| Crystal | Method | Remark | Result |
|---|---|---|---|
| Ga0.4375In0.5625As–Al0.375In0.625As heterointerface, (001) orientation, at the in-plane lattice constant of InAs | HSE06 + spin-orbit coupling | - | conduction band offset Ec(In0.625Al0.375As) − Ec(In0.5625Ga0.4375As) 0.404 eV; valence band offset Ev(In0.5625Ga0.4375As) − Ev(In0.625Al0.375As) 0.233 eV; theoretical band gap Eg of Ga0.4375In0.5625As 0.208 eV; theoretical band gap Eg of Al0.375In0.625As 0.845 eV |
| Al0.125In0.875As–Al0.75In0.25Sb heterointerface, (001) orientation, at the in-plane lattice constant of Al0.125In0.875As | HSE06 + spin-orbit coupling | - | conduction band offset Ec(In0.25Al0.75Sb) − Ec(In0.875Al0.125As) 1.12 eV; valence band offset Ev(In0.875Al0.125As) − Ev(In0.25Al0.75Sb) -0.538 eV; theoretical band gap Eg of Al0.125In0.875As 0.567 eV; theoretical band gap Eg of Al0.75In0.25Sb 1.14 eV |
| GaSb–AlSb0.5As0.5 heterointerface, (001) orientation, at the in-plane lattice constant of AlAs0.25Sb0.75 | HSE06 + spin-orbit coupling | - | conduction band offset Ec(AlAs0.5Sb0.5) − Ec(GaSb) 0.0339 eV; valence band offset Ev(GaSb) − Ev(AlAs0.5Sb0.5) 0.732 eV; theoretical band gap Eg of GaSb 0.650 eV; theoretical band gap Eg of AlSb0.5As0.5 1.42 eV |
| β-In0.25Al0.75GaO3–β-Al1.5In0.25Ga0.25O3 heterointerface, (001) orientation, at the in-plane lattice constant of β-Al1.5In0.5O3 | a dielectric-dependent hybrid + spin-orbit coupling | - | conduction band offset Ec(β-Al1.5In0.25Ga0.25O3) − Ec(β-In0.25Al0.75GaO3) 0.425 eV; theoretical band gap Eg of β-In0.25Al0.75GaO3 5.49 eV; theoretical band gap Eg of β-Al1.5In0.25Ga0.25O3 6.21 eV |
| β-In0.25Al0.75GaO3–β-Ga0.5Al1.5O3 heterointerface, (001) orientation, at the in-plane lattice constant of β-Al0.5Ga1.5O3 | a dielectric-dependent hybrid + spin-orbit coupling | - | conduction band offset Ec(β-Ga0.5Al1.5O3) − Ec(β-In0.25Al0.75GaO3) 0.907 eV; theoretical band gap Eg of β-In0.25Al0.75GaO3 5.58 eV; theoretical band gap Eg of β-Ga0.5Al1.5O3 6.75 eV |
| Ga0.4375In0.5625As–Al0.625Ga0.375As0.4375Sb0.5625 heterointerface, (001) orientation, at the in-plane lattice constant of In0.375Al0.625As | HSE06 + spin-orbit coupling | - | conduction band offset Ec(Al0.625Ga0.375As0.4375Sb0.5625) − Ec(In0.5625Ga0.4375As) 0.965 eV; valence band offset Ev(In0.5625Ga0.4375As) − Ev(Al0.625Ga0.375As0.4375Sb0.5625) -0.215 eV; theoretical band gap Eg of Ga0.4375In0.5625As 0.625 eV; theoretical band gap Eg of Al0.625Ga0.375As0.4375Sb0.5625 1.38 eV |
| CdTe–MgTe0.8125S0.1875 heterointerface, (001) orientation, at the in-plane lattice constant of CdTe | HSE06 + spin-orbit coupling | - | conduction band offset Ec(MgS0.1875Te0.8125) − Ec(CdTe) 0.820 eV; valence band offset Ev(CdTe) − Ev(MgS0.1875Te0.8125) 0.590 eV; theoretical band gap Eg of CdTe 1.27 eV; theoretical band gap Eg of MgTe0.8125S0.1875 2.68 eV |
| Sn0.125Ge0.875–Si heterointerface, (110) orientation, at the in-plane lattice constant of Si0.25Ge0.75 | HSE06 + spin-orbit coupling | - | conduction band offset Ec(Si) − Ec(Ge0.875Sn0.125) -0.191 eV; valence band offset Ev(Ge0.875Sn0.125) − Ev(Si) 0.958 eV; theoretical band gap Eg of Sn0.125Ge0.875 0.142 eV; theoretical band gap Eg of Si 0.909 eV |
| PbTiO3–CaSnO3 heterointerface, (001) orientation, at the in-plane lattice constant of NdScO3 | a dielectric-dependent hybrid + spin-orbit coupling | this method failed a lab check: barrier for electrons | conduction band offset Ec(CaSnO3) − Ec(PbTiO3) 0.494 eV |
| In0.9375Ga0.0625As/In0.75Al0.25P on AlAs0.375Sb0.625(001) | HSE06 + spin-orbit coupling | - | conduction band offset Ec(In0.75Al0.25P) − Ec(In0.9375Ga0.0625As) 0.785 eV; valence band offset Ev(In0.9375Ga0.0625As) − Ev(In0.75Al0.25P) 0.443 eV; theoretical band gap Eg of In0.9375Ga0.0625As 0.334 eV; theoretical band gap Eg of In0.75Al0.25P 1.56 eV |
| Sn0.09375Ge0.90625–Si heterointerface, (001) orientation, at the in-plane lattice constant of Si0.71875Ge0.28125 | HSE06 + spin-orbit coupling | - | conduction band offset Ec(Si) − Ec(Ge0.90625Sn0.09375) -0.503 eV; valence band offset Ev(Ge0.90625Sn0.09375) − Ev(Si) 1.11 eV; theoretical band gap Eg of Sn0.09375Ge0.90625 0.329 eV; theoretical band gap Eg of Si 0.940 eV |
| GaSb0.3125As0.6875–AlAs heterointerface, (001) orientation, at the in-plane lattice constant of AlAs0.875Sb0.125 | HSE06 + spin-orbit coupling | - | conduction band offset Ec(AlAs) − Ec(GaAs0.6875Sb0.3125) 0.0927 eV; valence band offset Ev(GaAs0.6875Sb0.3125) − Ev(AlAs) 0.944 eV; theoretical band gap Eg of GaSb0.3125As0.6875 0.862 eV; theoretical band gap Eg of AlAs 1.90 eV |
| Ga0.5625In0.4375As–AlSb0.3125P0.6875 heterointerface, (001) orientation, at the in-plane lattice constant of GaAs | HSE06 + spin-orbit coupling | - | conduction band offset Ec(AlP0.6875Sb0.3125) − Ec(In0.4375Ga0.5625As) 0.321 eV; valence band offset Ev(In0.4375Ga0.5625As) − Ev(AlP0.6875Sb0.3125) 0.319 eV; theoretical band gap Eg of Ga0.5625In0.4375As 0.784 eV; theoretical band gap Eg of AlSb0.3125P0.6875 1.42 eV |
| In0.625Al0.0625Ga0.3125As/In0.5625Al0.4375As on InP(001) | HSE06 + spin-orbit coupling | - | conduction band offset Ec(In0.5625Al0.4375As) − Ec(In0.625Al0.0625Ga0.3125As) 0.444 eV; valence band offset Ev(In0.625Al0.0625Ga0.3125As) − Ev(In0.5625Al0.4375As) 0.220 eV; theoretical band gap Eg of In0.625Al0.0625Ga0.3125As 0.630 eV; theoretical band gap Eg of In0.5625Al0.4375As 1.29 eV |
| β-Al0.25In0.25Ga1.5O3–β-Ga1.75Al0.25O3 heterointerface, (010) orientation, at the in-plane lattice constant of β-Al0.5Ga1.5O3 | a dielectric-dependent hybrid + spin-orbit coupling | - | conduction band offset Ec(β-Ga1.75Al0.25O3) − Ec(β-Al0.25In0.25Ga1.5O3) 0.274 eV; theoretical band gap Eg of β-Al0.25In0.25Ga1.5O3 5.06 eV; theoretical band gap Eg of β-Ga1.75Al0.25O3 5.38 eV |
| KTaO3–Ca0.5Ba0.5TiO3 heterointerface, (001) orientation, at the in-plane lattice constant of SrTiO3 | a dielectric-dependent hybrid + spin-orbit coupling | this method failed a lab check: barrier for electrons | conduction band offset Ec(Ba0.5Ca0.5TiO3) − Ec(KTaO3) -0.0281 eV |